r2SCAN+rVV10 run on a bilayer of α-In2Se3-type Al2Se3 (fourfold side down) on α-In2Se3-type Al2Se3 (fourfold side up) in AcBbA BcCaB stacking, sites lettered from the bottom, anions in capitals (remark: not checked against measurements) finished: valence band maximum relative to the vacuum above (at 0.24 of the way from Γ to M) = -6.848 eV, share of the valence band maximum on layer 1 from the bottom = 99 %, share of the valence band maximum on layer 2 from the bottom = 1 %, conduction band minimum relative to the vacuum above (at M) = -4.948 eV, share of the conduction band minimum on layer 1 from the bottom = 28 %, share of the conduction band minimum on layer 2 from the bottom = 72 %
rev-vdW-DF2 with spin-orbit coupling run on single GaSe-type InS layer on a single SnSe2 layer in antiparallel orientation and AbC BaaB registry, stacking notation starts at the bottom, capitals mark anions, common in-plane lattice imposed on the layers (remark: not checked against measurements) finished: valence band maximum relative to the vacuum above (at Γ) = -6.195 eV, share of the valence band maximum on layer 1 from the bottom = 100 %, share of the valence band maximum on layer 2 from the bottom = 0.00 %, conduction band minimum relative to the vacuum above (at M) = -5.549 eV, share of the conduction band minimum on layer 1 from the bottom = 98 %, share of the conduction band minimum on layer 2 from the bottom = 2 %
rev-vdW-DF2 with spin-orbit coupling run on bilayer of GaSe-type GaInSe2 (Se-In-Ga-Se from the bottom) on GaSe-type GaInSe2 (Se-Ga-In-Se from the bottom) in AbbA CbbC stacking, sites labeled bottom to top, uppercase for anions and lowercase for cations (remark: not checked against measurements) finished: valence band maximum relative to the vacuum above (at 0.19 of the way from Γ to K) = -5.636 eV, share of the valence band maximum on layer 1 from the bottom = 50 %, share of the valence band maximum on layer 2 from the bottom = 50 %, conduction band minimum relative to the vacuum above (at Γ) = -4.715 eV, share of the conduction band minimum on layer 1 from the bottom = 50 %, share of the conduction band minimum on layer 2 from the bottom = 50 %
r2SCAN+rVV10 run on bilayer of α-In2Se3-type Ga2Te3 (fourfold side down) in AbBcA BaAcB stacking, sites labeled bottom to top, uppercase for anions and lowercase for cations (remark: not checked against measurements; rough, as the gap is nearly or fully closed; a layer's own planes slip at some shifts, so it may keep its form only by symmetry) finished: valence band maximum relative to the vacuum above (at 0.30 of the way from Γ to M) = -5.384 eV, share of the valence band maximum on layer 1 from the bottom = 0.00 %, share of the valence band maximum on layer 2 from the bottom = 100 %, conduction band minimum relative to the vacuum above (at M) = -5.385 eV, share of the conduction band minimum on layer 1 from the bottom = 86 %, share of the conduction band minimum on layer 2 from the bottom = 14 %
r2SCAN+rVV10 run on H-MoTe2 monolayer on a polar monolayer of CuGaP2Se6, √3×√3 on 1×1 cells, rotated by 30°, the polar layer strained to fit, the polar layer's dipole away from H-MoTe2, which lies on its side without the Cu (remark: not checked against measurements; the polarity is only the starting one, as the polar layer doesn't keep both) finished: valence band maximum relative to the vacuum above (at Γ in the supercell's folded zone) = -5.083 eV, share of the valence band maximum on layer 1 from the bottom = 0.00 %, share of the valence band maximum on layer 2 from the bottom = 100 %, conduction band minimum relative to the vacuum above (at K in the supercell's folded zone) = -4.201 eV, share of the conduction band minimum on layer 1 from the bottom = 96 %, share of the conduction band minimum on layer 2 from the bottom = 4 %
rev-vdW-DF2 with spin-orbit coupling run on 4-layer stack of MoSi2N4 in AbBcBbA CaAbAaC AbBcBbA BcCaCcB stacking, sites labeled bottom to top, uppercase for anions and lowercase for cations (remark: not checked against measurements) finished: valence band maximum relative to the vacuum above (at Γ) = -5.272 eV, share of the valence band maximum on layer 1 from the bottom = 6 %, share of the valence band maximum on layer 2 from the bottom = 87 %, share of the valence band maximum on layer 3 from the bottom = 7 %, share of the valence band maximum on layer 4 from the bottom = 0.00 %, conduction band minimum relative to the vacuum above (at K) = -3.836 eV
HSE06 on r2SCAN+rVV10 geometries run on an antiparallel bilayer of CdI2-type ZnCl2 in AbC AcB stacking, sites lettered from the bottom, anions in capitals (remark: not checked against measurements) finished: valence band maximum relative to the vacuum above (at 0.22 of the way from Γ to M) = -8.752 eV, share of the valence band maximum on layer 1 from the bottom = 48 %, share of the valence band maximum on layer 2 from the bottom = 52 %, conduction band minimum relative to the vacuum above (at Γ) = -2.720 eV, share of the conduction band minimum on layer 1 from the bottom = 50 %, share of the conduction band minimum on layer 2 from the bottom = 50 %
rev-vdW-DF2 with spin-orbit coupling run on a bilayer of ZrSSe (S-Zr-Se from the bottom) on PtSe2 in AbC BaC stacking, sites lettered from the bottom, anions in capitals, strained to a common lattice (remark: not checked against measurements) finished: valence band maximum relative to the vacuum above (at Γ) = -5.696 eV, share of the valence band maximum on layer 1 from the bottom = 96 %, share of the valence band maximum on layer 2 from the bottom = 4 %, conduction band minimum relative to the vacuum above (at M) = -5.395 eV, share of the conduction band minimum on layer 1 from the bottom = 2 %, share of the conduction band minimum on layer 2 from the bottom = 98 %
optB86b-vdW run on AbC BcA-stacked SnSSe/HfSe2 heterobilayer with SnSSe on top, ordered S-Sn-Se from the bottom, stacking notation starts at the bottom, capitals mark anions, common in-plane lattice imposed on the layers (remark: not checked against measurements) finished: valence band maximum relative to the vacuum above = -5.446 eV, conduction band minimum relative to the vacuum above = -5.287 eV
LDA run on monolayer PbS (SnS type), optimized from a polar starting geometry (remark: not checked against measurements; it has no polar well) finished: valence band maximum relative to the vacuum above = -4.541 eV, conduction band minimum relative to the vacuum above = -3.068 eV
rev-vdW-DF2 run on monolayer HfSSe on monolayer ZrS2, S-Hf-Se from the bottom, in AbC AbC stacking, stacking notation starts at the bottom, capitals mark anions, common in-plane lattice imposed on the layers (remark: not checked against measurements) finished: valence band maximum relative to the vacuum above = -5.901 eV, conduction band minimum relative to the vacuum above = -5.465 eV
optB86b-vdW run on AbC AcB-stacked PtSSe on HfS2, with PtSSe ordered Se-Pt-S from the bottom, stacking notation starts at the bottom, capitals mark anions, common in-plane lattice imposed on the layers (remark: not checked against measurements) finished: valence band maximum relative to the vacuum above = -6.514 eV, conduction band minimum relative to the vacuum above = -6.024 eV
r2SCAN+rVV10 run on AbC BcA-stacked parallel MgBr2 bilayer, sites labeled bottom to top, uppercase for anions and lowercase for cations (remark: not checked against measurements) finished: valence band maximum relative to the vacuum above (at Γ) = -7.721 eV, share of the valence band maximum on layer 1 from the bottom = 50 %, share of the valence band maximum on layer 2 from the bottom = 50 %
LDA run on antiparallel bilayer of CdI2-type ZnBr2 on GaSe in AbbA CbA stacking, stacking notation starts at the bottom, capitals mark anions, common in-plane lattice imposed on the layers (remark: not checked against measurements) finished: valence band maximum relative to the vacuum above = -5.863 eV, conduction band minimum relative to the vacuum above = -3.850 eV
rev-vdW-DF2 run on bilayer of MoSiGeN4 (N-Ge-N-Mo-N-Si-N from the bottom) on MoSi2N4 in AbBcBbA BcCaCcB stacking, stacking notation starts at the bottom, capitals mark anions, common in-plane lattice imposed on the layers (remark: not checked against measurements) finished: valence band maximum relative to the vacuum above = -4.794 eV, conduction band minimum relative to the vacuum above = -3.942 eV
HSE06 on r2SCAN+rVV10 geometries run on 6-layer stack of BN in Ab Bc Ca Ab Ca Bc stacking, sites labeled bottom to top, uppercase for anions and lowercase for cations (remark: not checked against measurements) finished: valence band maximum relative to the vacuum above (at K) = -6.506 eV, share of the valence band maximum on layer 1 from the bottom = 100 %, share of the valence band maximum on layer 2 from the bottom = 0.00 %, share of the valence band maximum on layer 3 from the bottom = 0.00 %, share of the valence band maximum on layer 4 from the bottom = 0.00 %, share of the valence band maximum on layer 5 from the bottom = 0.00 %
rev-vdW-DF2 with spin-orbit coupling run on AbC BaC-stacked SnSSe on ZrSe2, with SnSSe ordered Se-Sn-S from the bottom, stacking notation starts at the bottom, capitals mark anions, common in-plane lattice imposed on the layers (remark: not checked against measurements; rough, as the gap is nearly or fully closed) finished: valence band maximum relative to the vacuum above (at Γ) = -5.963 eV, share of the valence band maximum on layer 1 from the bottom = 98 %, share of the valence band maximum on layer 2 from the bottom = 2 %, conduction band minimum relative to the vacuum above (at M) = -5.815 eV, share of the conduction band minimum on layer 1 from the bottom = 72 %, share of the conduction band minimum on layer 2 from the bottom = 28 %
HSE06 on r2SCAN+rVV10 geometries run on monolayer H-MoTe2 on a polar α-In2Se3-type Ga2Te3 monolayer, 2×2 on √3×√3 cells, rotated by 30°, the polar layer strained to fit, the polar layer's dipole away from H-MoTe2, which lies on its sixfold side (remark: not checked against measurements) finished: valence band maximum relative to the vacuum above (at K in the supercell's folded zone) = -5.216 eV, share of the valence band maximum on layer 1 from the bottom = 1 %, share of the valence band maximum on layer 2 from the bottom = 99 %, conduction band minimum relative to the vacuum above (at M in the supercell's folded zone) = -4.768 eV, share of the conduction band minimum on layer 1 from the bottom = 97 %, share of the conduction band minimum on layer 2 from the bottom = 3 %
rev-vdW-DF2 run on 6-layer WSe2 in AbA BcB AbA CaC AbA BcB stacking, sites labeled bottom to top, uppercase for anions and lowercase for cations (remark: not checked against measurements) finished: valence band maximum relative to the vacuum above = -5.124 eV, conduction band minimum relative to the vacuum above = -4.098 eV
optB86b-vdW run on AbbA BaaB-stacked GaSe-type In2SeTe bilayer, upper layer Se-In-In-Te and lower layer Te-In-In-Se from the bottom, sites labeled bottom to top, uppercase for anions and lowercase for cations (remark: not checked against measurements) finished: valence band maximum relative to the vacuum above = -5.388 eV, conduction band minimum relative to the vacuum above = -4.516 eV
rev-vdW-DF2 with spin-orbit coupling run on bilayer of GaSe-type Ga2SeTe (Se-Ga-Ga-Te from the bottom) on ZrSe2 in AbC AbbA stacking, stacking notation starts at the bottom, capitals mark anions, common in-plane lattice imposed on the layers (remark: not checked against measurements; rough, as the gap is nearly or fully closed) finished: valence band maximum relative to the vacuum above (at Γ) = -4.664 eV, share of the valence band maximum on layer 1 from the bottom = 0.00 %, share of the valence band maximum on layer 2 from the bottom = 100 %, conduction band minimum relative to the vacuum above (at M) = -4.726 eV, share of the conduction band minimum on layer 1 from the bottom = 97 %, share of the conduction band minimum on layer 2 from the bottom = 3 %
rev-vdW-DF2 with spin-orbit coupling run on antiparallel bilayer of MoGe2N4 in AbBcBbA CbBaBbC stacking, sites labeled bottom to top, uppercase for anions and lowercase for cations (remark: not checked against measurements) finished: valence band maximum relative to the vacuum above (at 0.10 of the way from Γ to M) = -5.684 eV, share of the valence band maximum on layer 1 from the bottom = 50 %, share of the valence band maximum on layer 2 from the bottom = 50 %, conduction band minimum relative to the vacuum above (at K) = -4.752 eV, share of the conduction band minimum on layer 1 from the bottom = 50 %, share of the conduction band minimum on layer 2 from the bottom = 50 %
GGA-PBEsol run on single layer of SnS-type SnSiSSe with Si and S in the upper sublayer and Sn and Se in the lower sublayer, optimized from a polar starting geometry (remark: not checked against measurements; another form is lower than the polar one) finished: valence band maximum relative to the vacuum above = -5.402 eV, conduction band minimum relative to the vacuum above = -4.818 eV
rev-vdW-DF2 with spin-orbit coupling run on bilayer of WSiGeN4 (N-Si-N-W-N-Ge-N from the bottom) on WSi2N4 in AbBcBbA BcCaCcB stacking, stacking notation starts at the bottom, capitals mark anions, common in-plane lattice imposed on the layers (remark: not checked against measurements) finished: valence band maximum relative to the vacuum above (at Γ) = -5.671 eV, share of the valence band maximum on layer 1 from the bottom = 95 %, share of the valence band maximum on layer 2 from the bottom = 5 %, conduction band minimum relative to the vacuum above (at K) = -3.997 eV, share of the conduction band minimum on layer 1 from the bottom = 0.00 %, share of the conduction band minimum on layer 2 from the bottom = 100 %
r2SCAN+rVV10 run on a bilayer of GaSe-type Ga2SeTe (Se-Ga-Ga-Te from the bottom) on GaSe-type Ga2SeTe (Te-Ga-Ga-Se from the bottom) in AbbA BaaB stacking, sites lettered from the bottom, anions in capitals (remark: not checked against measurements) finished: valence band maximum relative to the vacuum above (at 0.07 of the way from Γ to K) = -5.232 eV, share of the valence band maximum on layer 1 from the bottom = 50 %, share of the valence band maximum on layer 2 from the bottom = 50 %, conduction band minimum relative to the vacuum above (at Γ) = -3.730 eV, share of the conduction band minimum on layer 1 from the bottom = 50 %, share of the conduction band minimum on layer 2 from the bottom = 50 %
optB86b-vdW run on two-layer GaSe in parallel orientation (lower layer AbbA, upper layer BccB), εxx = εyy = -2%, atomic planes listed from the bottom, A/B/C for anions and a/b/c for cations (remark: not checked against measurements) finished: valence band maximum relative to the vacuum above = -5.748 eV, conduction band minimum relative to the vacuum above = -3.869 eV
rev-vdW-DF2 run on van der Waals heterostructure of monolayer GaSe on polar monolayer Al2Se3 (α-In2Se3 structure), 1×1 GaSe on the tetrahedral side of a 1×1 polar layer strained to match, P toward GaSe (remark: not checked against measurements) finished: valence band maximum relative to the vacuum above = -5.021 eV, conduction band minimum relative to the vacuum above = -4.120 eV
r2SCAN+rVV10 run on monolayer PbSe (SnS type), optimized from a polar starting geometry (remark: not checked against measurements; it has no polar well) finished: valence band maximum relative to the vacuum above (at 0.83 of the way from Γ to X) = -4.603 eV, conduction band minimum relative to the vacuum above (at 0.89 of the way from Γ to Y) = -2.947 eV
rev-vdW-DF2 run on van der Waals heterostructure of monolayer SnS2 on polar monolayer Al2Se3 (α-In2Se3 structure), 1×1-on-1×1 interface, polar layer strained to the common lattice, its dipole oriented away from the SnS2 adjoining its hexacoordinate side (remark: not checked against measurements) finished: valence band maximum relative to the vacuum above = -6.533 eV, conduction band minimum relative to the vacuum above = -5.456 eV
LDA run on a bilayer of GaSe-type Ga2SSe (S-Ga-Ga-Se from the bottom) on PtSe2 in AbC AccA stacking, sites lettered from the bottom, anions in capitals, strained to a common lattice (remark: not checked against measurements) finished: valence band maximum relative to the vacuum above = -5.264 eV, conduction band minimum relative to the vacuum above = -4.061 eV
rev-vdW-DF2 run on bilayer of GaSe-type GaInS2 (S-Ga-In-S from the bottom) in AbbA CbbC stacking, sites labeled bottom to top, uppercase for anions and lowercase for cations (remark: not checked against measurements) finished: valence band maximum relative to the vacuum above = -6.534 eV, conduction band minimum relative to the vacuum above = -5.218 eV
rev-vdW-DF2 run on bilayer CaBr2 of CdI2 type with parallel layers in AbC/AbC stacking, sites labeled bottom to top, uppercase for anions and lowercase for cations (remark: not checked against measurements) finished: valence band maximum relative to the vacuum above = -7.567 eV, conduction band minimum relative to the vacuum above = -2.903 eV